Computed values

Task: estimate the HSE06 on r2SCAN geometries result for an In atom (bonded to 6 O; 3.88 Å from the defect) at an O vacancy (charge +2; the missing O was bonded to 2 Ga and 1 Zn; nearest metals Zn at 1.9 Å, Ga at 2.1 Å, Ga at 2.7 Å, In at 3.6 Å and Ga at 3.8 Å) in amorphous form of InGaZnO4 (remark: such values missed their lab check, which had only other elements; a learned potential made the glass; includes a lasting rearrangement of the glass).
Answer: quadrupole coupling constant C_Q of ¹¹⁵In 240 MHz